First-principles data

monoclinic Al₂GaN₄Sc [No. 6] by PET-OMat-S (machine-learned potential) → formation energy from the elements -1.23 eV atom⁻¹